Simulation summary

Mg11Ba2Tl2Sb2F34 in P-1
functional: DD-r2SCANH with spin-orbit coupling
excess of the least direct gap over the band gap by DD-r2SCANH: 0.01 eV

LiAuGe2Cl6 in R-3
functional: DD-r2SCANH with spin-orbit coupling
excess of the least direct gap over the band gap by DD-r2SCANH: 0.00 eV

Li2SiO3 in Cmc21
functional: DD-r2SCANH
excess of the least direct gap over the band gap by DD-r2SCANH: 0.35 eV

beryllium diphosphide in I41/a
functional: DD-r2SCANH
excess of the least direct gap over the band gap by DD-r2SCANH: 0.23 eV

MoVKO6 in Cc
functional: DD-r2SCANH with spin-orbit coupling
excess of the least direct gap over the band gap by DD-r2SCANH: 0.33 eV

SnBrF in Pna21
functional: DD-r2SCANH with spin-orbit coupling
excess of the least direct gap over the band gap by DD-r2SCANH: 0.07 eV

Be2Al2O5 in C2221
functional: DD-r2SCANH
excess of the least direct gap over the band gap by DD-r2SCANH: 0.10 eV

RaSiO3 in P-1
functional: DD-r2SCANH with spin-orbit coupling
excess of the least direct gap over the band gap by DD-r2SCANH: 0.04 eV

ZnGa2ON2 in P3m1
functional: DD-r2SCANH with spin-orbit coupling
excess of the least direct gap over the band gap by DD-r2SCANH: 0.00 eV

Nb2MoO8 in Cm
functional: DD-r2SCANH with spin-orbit coupling
excess of the least direct gap over the band gap by DD-r2SCANH: 0.56 eV

ScSbO4 in P21/c
functional: DD-r2SCANH with spin-orbit coupling
excess of the least direct gap over the band gap by DD-r2SCANH: 0.00 eV

corundum-type indium sulphide
functional: DD-r2SCANH with spin-orbit coupling
excess of the least direct gap over the band gap by DD-r2SCANH: 0.23 eV

zinc-blende LiF in F-43m
functional: DD-r2SCANH
excess of the least direct gap over the band gap by DD-r2SCANH: 0.00 eV